At the BEEF-vdW on rev-vdW-DF2 geometries level, an ordered monolayer of the silanetriol C11H27NO3Si (O-H* + R-Si(OH)3 → O-Si(OH)2R* + H2O, R = 11-aminoundecyl) on hydroxyl-covered (0001) plane of α-phase Al2O3 with 15.3 × 10¹⁴ bridging OH groups per cm² (5.11 molecules/nm², 1 per cell) (remark: not checked against measurements; the silanes aren't cross-linked) shows an average reaction energy per adsorbate (uncoated surface and gas as reference, negative = favourable) of -0.31 eV.